First-principles data

Crystal; Symmetry; Theory; Heat of formation [eV atom⁻¹]
La5FeGe3; P63/mcm; r2SCAN; -0.54
trigonal NaCuMnSe₂; P3m1; r2SCAN; -0.85
orthorhombic Ba₅Ga₄Se₁₀; Fmm2; r2SCAN+rVV10; -1.63
ScAsTe; P4/nmm; PBE; -0.97
LaIrPt; P213; r2SCAN; -0.60
monoclinic La₂AgAl₂Si; C2/m; r2SCAN; -0.48
trigonal Sr₃Cu₂H₉; P3̄m1; PBEsol; -0.40
trigonal K₃BiV₂O₈; P3̄m1; r2SCAN; -2.30